bixbyite In2O3 (space group Ia-3), Si on In's site next to Si on In's site, charge +2, C1 symmetry, local vibrational mode: the 5th highest of 8 found about its light atoms, mainly a stretch of O-Si by DFT (r2SCAN) (remark: further local modes may be missing) -> fraction of the mode's kinetic energy on one O atom 1.70 Å from the defect Si atom 0.63, modal KE fraction on the defect Si with the larger d_min(Si–O) 0.21, fraction of the mode's kinetic energy on one O atom 1.67 Å from the defect Si atom 0.04, angle of the motion from a ⟨111⟩ direction for the defect's Si with the longer distance to its nearest O 17 deg
Si–Si bond of the Si cluster SiH(SiH₃)(OH)–SiH₃ oxidized by aqueous H₂O₂ in the presence of F⁻, microsolvated by 3 additional waters, 1 M etchant with its components preassociated, oxidation via a stepwise route by LC-ωPBE-D3(BJ)/SMD//B3LYP-D4 (remark: this method missed its lab check) -> free energy of the pre-reaction complex with respect to the isolated reactants at 25 °C 6.7 kJ mol⁻¹, G(TS1) − G(separated reactants) for Si–O bond formation with H transfer at 25 °C 57.8 kJ mol⁻¹, ΔG(separated reactants → intermediate adduct) at 25 °C 42.6 kJ mol⁻¹, ΔG‡ of TS2 for Si–O formation with Si–Si cleavage, O–O cleavage and H transfer at 25 °C, measured from the separated reactants 94.3 kJ mol⁻¹, Gibbs energy ΔG of the post-reactive complex relative to the reactants at infinite separation (25 °C) -500.3 kJ mol⁻¹